DFT results

| Compound | Symmetry | Case | Functional | Result |
|---|---|---|---|---|
| Au₂ZnSnSTe₃ | Cm, monoclinic | - | HISS | volume per atom 28.7 Å^3/atom |
| Sn$_2$Si$_3$C$_4$Ge | R3m | at p = 3 GPa | DFT (PBEsol) | minimum optical phonon frequency ω$_{min}$ at the Γ point (imaginary modes negative) 62.99 cm⁻¹ |